| compound | case | theory | remark | result |
|---|---|---|---|---|
| SiO2 (amorphous, free surface OH: 1.4 nm⁻²) | etch step (*O)SiF3 + HF(g) + HF(g) → *OH + HF(g) + SiF4(g) (HF breaking the last Si-O back bond, with a second HF as the proton's relay; once the site has reacted with 2 HF), Si site, reactant r(Si-F) = 1.56, 1.57, 1.58 Å and r(Si-O) = 1.59 Å, rupture of the 1.59 Å bond, A_cell = 1.45 nm² | RPBE//r2SCAN+rVV10 | not checked against measurements; one patch of a glass that a learned potential made; one site of one small amorphous model; the surface is metastable, as it has a lower form | coadsorption energy E_coads of both reactant molecules (negative = bound) -0.70 eV; ΣE(isolated products) − ΣE(isolated reactants) -0.33 eV; final-state energy relative to the separated reactants (products still adsorbed) -0.23 eV; ΔE_des for removal of both gas-phase products -0.09 eV |
| a-Si3N4 (NH2 areal density = 4.3 nm⁻², NH areal density = 4.3 nm⁻²) | etch step (*N)3Si(NH2) + HF(g) + NH3(g) → (*N)2SiF(NH2) + *NH + NH3(g) (HF breaking the Si-N back bond, with NH3 as the proton's relay), Si site with initial Si-N bond lengths of 1.72, 1.75, 1.77 and 1.77 Å, cleavage of the 1.77 Å bond, 1.16 nm² surface cell | r2SCAN+rVV10 | not checked against measurements; one patch of a glass that a learned potential made; one site of one small amorphous model; the surface is metastable, as it has a lower form | coadsorption energy E_coads of both reactant molecules (negative = bound) -1.69 eV |
| Ge(100)-2×1 with the dangling bond of every dimer atom saturated by one Br | etch step (*Ge)2(*GeBr)GeBr + H2O(g) + H2O(g) → (*Ge)2(*GeBr)Ge(OH) + HBr(g) + H2O(g) (H2O replacing Br, with a second H2O as the proton's relay), in-plane cell area of 1.28 nm² | RPBE//r2SCAN+rVV10 | not checked against measurements | coadsorption energy E_coads of both reactant molecules (negative = bound) 0.37 eV; ΣE(isolated products) − ΣE(isolated reactants) 0.56 eV; final-state energy relative to the separated reactants (products still adsorbed) 0.49 eV; ΔE_des for removal of both gas-phase products 0.07 eV |